Task: estimate the DFT (PBEsol) result for GdCuOSe (space group #129) (+1.5% [100] uniaxial strain) (remark: without LO-TO splitting).
Answer: ω<sub>max</sub>(Γ) 491 cm^-1

Task: estimate the DFT (PBEsol) result for Ga9NAs8 (space group P31m) (remark: without LO-TO splitting).
Answer: ω<sub>max</sub>(Γ) 468 cm^-1

In the lab, unstrained Cu3PS4 (Pmn21) shows a highest zone-centre phonon of 539 cm⁻¹ (298 K, A' mode, IR and Raman).
Task: estimate the DFT (PBEsol) result for Cu3PS4 (space group Pmn21) (-1.5% biaxial strain in the (010) plane, other dimensions held) (remark: without LO-TO splitting).
Answer: ω<sub>max</sub>(Γ) 512 cm^-1

Q: What does SOGGA11 give for ZnPdNiIn (space group F-43m) (remark: without LO-TO splitting)?
A: The ω<sub>max</sub>(Γ) is 172 cm^-1.

Q: What does DFT (r2SCAN) give for Na<sub>2</sub>NiBr<sub>5</sub> (space group #107) (remark: doubtful: it relaxed to a cell whose proportions differ from the given one's by over 8%; without LO-TO splitting)?
A: The ω<sub>max</sub>(Γ) is 278 cm^-1.

Q: What does GFN1-xTB (tight binding) give for SnBi<sub>2</sub>Se<sub>2</sub>Te<sub>2</sub> (space group #160) (+1.6% (0001) biaxial strain) (remark: without LO-TO splitting)?
A: The ω<sub>max</sub>(Γ) is 197 cm^-1.

Task: estimate the DFT (LDA) result for α-GeS (remark: doubtful: it relaxed to a cell whose proportions differ from the given one's by over 8%; without LO-TO splitting).
Answer: ω<sub>max</sub>(Γ) 315 cm^-1

Task: estimate the PET-OMat-S+D3(BJ) (machine-learned potential) result for GeBiTe3 (space group R-3) (on the lattice of SiBiTe3) (remark: without LO-TO splitting).
Answer: ω<sub>max</sub>(Γ) 276 cm^-1

Q: What does MACE-MPA-0 (machine-learned potential) give for Ta<sub>2</sub>CoRu<sub>5</sub> (space group #139) (under an applied pressure of 6 GPa) (remark: without LO-TO splitting)?
A: The ω<sub>max</sub>(Γ) is 244 cm^-1.

Q: What does DFT (r2SCAN) give for Ca<sub>2</sub>Y<sub>2</sub>AgAuTe<sub>6</sub> (space group #38) (+2% equibiaxial strain in (001), other strain components zero) (remark: without LO-TO splitting)?
A: The ω<sub>max</sub>(Γ) is 173 cm^-1.

Task: estimate the PET-OMat-S (machine-learned potential) result for Ti3CuAl2 (space group P3m1) (remark: without LO-TO splitting).
Answer: ω<sub>max</sub>(Γ) 326 cm^-1

Task: estimate the hybrid DFT (HSE06) result for ScAuAg (space group #107) (+2% [110] uniaxial strain, lateral dimensions fixed) (remark: without LO-TO splitting).
Answer: ω<sub>max</sub>(Γ) 213 cm^-1